According to r2SCAN, an O vacancy with added NH near the interface of SiO2 on Si0.5Ge0.5(001) strained to Si (0.3 Å into the Si0.5Ge0.5 from interface 1) (remark: one site in one model; shallow levels aren't counted) has a q (E_VBM ≤ EF ≤ E_CBM, Si0.5Ge0.5) of 0.00 e.
According to HISS, a Si dangling bond (backed by one Ge, one O and one Si) with added SH near the interface of HfO2/SiO2 on Si0.5Ge0.5(001) strained to Si (0.6 Å into the Si0.5Ge0.5 from interface 1, the upper (001) face of Si0.5Ge0.5 against SiO2) (remark: one site in one model; shallow levels aren't counted; a lower structure may be missing) has a q (E_VBM ≤ EF ≤ E_CBM, Si0.5Ge0.5) of 0.00 e.